First-principles data

Within DFT (r2SCAN), cubic Al$_{2}$V$_{3}$C (P4$_{1}$32, cubic) is found to have an unscreened plasma energy of the conduction electrons of 2.03 eV, a first (lowest) plasmon energy of 19.48 eV, an α$_{s}$ (opaque sample) of 45 %, a visible light transmittance of a 10 nm film of 25 % and a mean imaginary dielectric constant ε₂ due to interband transitions at wavelengths of 800 to 2500 nm of 38. Within DFT (r2SCAN), Ni2Pt3Zn (P4/mmm) is found to have an unscreened plasma energy of the conduction electrons of 6.17 eV, a smallest principal value of unscreened ħω_p of 5.49 eV, a −ε$_{1}$/ε$_{2}$ at 633 nm of 0.32, an α$_{s}$ (opaque sample) of 31 %, a visible light transmittance of a 10 nm film of 20 % and a hyperbolic window width of 0.00 eV. Nb6VGa (Pm-3) was studied in DFT (r2SCAN), where its unscreened plasma energy of the conduction electrons equals 3.38 eV, its first (lowest) plasmon energy equals 19.98 eV, its −ε$_{1}$/ε$_{2}$ at 633 nm equals 0.22, its α$_{s}$ (opaque sample) equals 33 %, its visible light transmittance of a 10 nm film equals 15 % and its mean imaginary dielectric constant ε₂ due to interband transitions at wavelengths of 800 to 2500 nm equals 73. orthorhombic AlMg$_{5}$Sc$_{2}$ (Amm2, orthorhombic) was studied in DFT (r2SCAN), where its unscreened plasma energy of the conduction electrons equals 3.55 eV, its smallest principal value of unscreened ħω_p equals 3.43 eV, its first (lowest) plasmon energy equals 12.21 eV, its −ε$_{1}$/ε$_{2}$ at 633 nm equals 0.47, its α$_{s}$ (opaque sample) equals 37 % and its visible light transmittance of a 10 nm film equals 27 %. Within DFT (r2SCAN), Y6ZnSe5 (C2/m) is found to have an unscreened plasma energy of the conduction electrons of 3.39 eV, a smallest principal value of unscreened ħω_p of 3.29 eV, a first (lowest) plasmon energy of 16.40 eV, a −ε$_{1}$/ε$_{2}$ at 633 nm of 0.03, an α$_{s}$ (opaque sample) of 55 % and a visible light transmittance of a 10 nm film of 52 %. hexagonal Ga$_{6}$Au$_{3}$La$_{2}$ (P-62m, hexagonal) was studied in DFT (r2SCAN), where its unscreened plasma energy of the conduction electrons equals 3.28 eV, its smallest principal value of unscreened ħω_p equals 2.87 eV, its first (lowest) plasmon energy equals 12.70 eV, its α$_{s}$ (opaque sample) equals 42 %, its visible light transmittance of a 10 nm film equals 23 % and its hyperbolic window width equals 0.00 eV. tetragonal GaPd$_{7}$P$_{2}$ (I4/mmm, tetragonal) was studied in DFT (r2SCAN), where its unscreened plasma energy of the conduction electrons equals 4.30 eV, its smallest principal value of unscreened ħω_p equals 4.07 eV, its first (lowest) plasmon energy equals 16.51 eV, its −ε$_{1}$/ε$_{2}$ at 633 nm equals 0.36, its α$_{s}$ (opaque sample) equals 40 % and its visible light transmittance of a 10 nm film equals 25 %. Within DFT (r2SCAN), Sc3Mg2Ag4 (P-3m1) is found to have an unscreened plasma energy of the conduction electrons of 3.29 eV, a first (lowest) plasmon energy of 11.29 eV, a −ε$_{1}$/ε$_{2}$ at 633 nm of 0.46, an α$_{s}$ (opaque sample) of 37 %, a visible light transmittance of a 10 nm film of 38 % and a hyperbolic window width of 0.00 eV. tetragonal CoCePH (P4/nmm, tetragonal) was studied in DFT (r2SCAN), where its unscreened plasma energy of the conduction electrons equals 2.33 eV, its first (lowest) plasmon energy equals 16.36 eV, its α$_{s}$ (opaque sample) equals 53 %, its visible light transmittance of a 10 nm film equals 27 %, its hyperbolic window width equals 0.00 eV and its mean imaginary dielectric constant ε₂ due to interband transitions at wavelengths of 800 to 2500 nm equals 20. Within DFT (r2SCAN), cubic ordered YGa$_{0.5}$Al$_{0.5}$ (Fm-3m, cubic) is found to have an unscreened plasma energy of the conduction electrons of 4.01 eV, a first (lowest) plasmon energy of 13.59 eV, an interband transition threshold of 0.45 eV, a −ε$_{1}$/ε$_{2}$ at 633 nm of 0.09, an α$_{s}$ (opaque sample) of 40 % and a visible light transmittance of a 10 nm film of 16 %. orthorhombic Zn$_{4}$AgPd (Cmmm, orthorhombic) was studied in DFT (r2SCAN), where its unscreened plasma energy of the conduction electrons equals 8.21 eV, its smallest principal value of unscreened ħω_p equals 7.07 eV, its first (lowest) plasmon energy equals 11.78 eV, its −ε$_{1}$/ε$_{2}$ at 633 nm equals 1.4, its α$_{s}$ (opaque sample) equals 24 % and its visible light transmittance of a 10 nm film equals 36 %. monoclinic BiY$_{4}$As$_{2}$Te (P2/m, monoclinic) was studied in r2SCAN+rVV10, where its unscreened plasma energy of the conduction electrons equals 3.45 eV, its smallest principal value of unscreened ħω_p equals 3.18 eV, its first (lowest) plasmon energy equals 15.84 eV, its α$_{s}$ (opaque sample) equals 64 %, its visible light transmittance of a 10 nm film equals 45 % and its hyperbolic window width equals 0.00 eV. tetragonal AuCu$_{3}$Hf$_{2}$ (P4mm, tetragonal) was studied in DFT (r2SCAN), where its unscreened plasma energy of the conduction electrons equals 3.30 eV, its smallest principal value of unscreened ħω_p equals 2.58 eV, its first (lowest) plasmon energy equals 11.87 eV, its α$_{s}$ (opaque sample) equals 48 %, its visible light transmittance of a 10 nm film equals 21 % and its hyperbolic window width equals 0.00 eV. Within DFT (r2SCAN), orthorhombic CoMnNb (Imma, orthorhombic) is found to have an unscreened plasma energy of the conduction electrons of 3.31 eV, a smallest principal value of unscreened ħω_p of 3.23 eV, a first (lowest) plasmon energy of 9.47 eV, an α$_{s}$ (opaque sample) of 38 %, a visible light transmittance of a 10 nm film of 13 % and a hyperbolic window width of 0.00 eV. Within DFT (r2SCAN), hexagonal Rh$_{3}$Zr$_{7}$ (P6$_{3}$mc, hexagonal) is found to have an unscreened plasma energy of the conduction electrons of 1.83 eV, a smallest principal value of unscreened ħω_p of 1.61 eV, a first (lowest) plasmon energy of 15.45 eV, a −ε$_{1}$/ε$_{2}$ at 633 nm of 0.15, an α$_{s}$ (opaque sample) of 39 % and a visible light transmittance of a 10 nm film of 22 %. rhombohedral Zr$_{2}$SbS (R3m, rhombohedral) was studied in DFT (r2SCAN), where its unscreened plasma energy of the conduction electrons equals 4.56 eV, its first (lowest) plasmon energy equals 18.97 eV, its α$_{s}$ (opaque sample) equals 45 %, its visible light transmittance of a 10 nm film equals 20 %, its hyperbolic window width equals 0.00 eV and its mean imaginary dielectric constant ε₂ due to interband transitions at wavelengths of 800 to 2500 nm equals 23.